HSE06 predicts that the (100) facet of ScTaCo2Bi2 (Pmn21) (8.6 Å film) has a surface energy of 1.59 J/m². rMS-RPBEl gives AgF (P63/mmc) a theoretical gap between filled and empty levels of 0.000 eV. LDA predicts that a substitutional Fe impurity at the Ni site in B20 NiSi (P213) (1 in 16) (remark: doubtful: the average over energy may be far from the value at the Fermi level itself, and can even change the other way) has a density of states within about 0.4 eV of the Fermi level of 0.353 states/eV per atom. GAM gives As substituting for Te (site 3 of 3) in a sheet of Sb4STe5 (1 in 10) a theoretical widest gap near the Fermi level of 0.326 eV and a theoretical gap between filled and empty levels of 0.000 eV. GGA-PBEsol predicts that a neutral missing Se atom (next to 1 Ag and 1 Se) in CsAgSe4 (P212121) (24-atom cell, from the pure elements) has a defect formation energy of 0.63 eV. GGA-PBEsol predicts that a substitutional S impurity at the O site (site 6 of 6) in Lu4Hf3O12 (P-1) (1 in 24) has a theoretical widest gap near the Fermi level of 3.559 eV and a theoretical gap between filled and empty levels of 3.559 eV. LDA gives a substitutional Al impurity at the Ga site in BiGaO3 (Pcca) (25% Al) a theoretical widest gap near the Fermi level of 1.964 eV and a theoretical gap between filled and empty levels of 1.964 eV. r²SCAN predicts that a slab cut parallel to the (010) plane of IrNiO4 (about 12 Å thick ({110} on the underlying tetragonal axes), with C for the outermost O) (remark: doubtful: the cell isn't fully relaxed) has a work function of 5.31 eV. HSE06 predicts that the (110) facet of Rb2Co2NiS4 (Fmmm) (9.8 Å film) has a net moment of 0.33 μB per atom. GGA-PBEsol gives the (10-10) surface of TiIrP (P-62m) (10.7 Å film) a work function of 4.05 eV. revTPSS gives RuIrS4 (P21/c) (remark: doubtful: it includes the strain energy of another functional's geometry) an energy of formation of -0.37 eV per atom. GGA-PBEsol gives the (001) facet of ZrIr4Sn6 (I-42m) (4.8 Å film) a theoretical band gap of 0.00 eV.